Calculated properties

Task: estimate the DFT (r2SCAN) result for Hf2SiGe3N8 (space group C2/m).
Answer: mean interatomic distance between silicon and its 6 nearest neighbouring atoms 1.983 Å and mean interatomic distance between hafnium and its 6 nearest neighbouring atoms 2.131 Å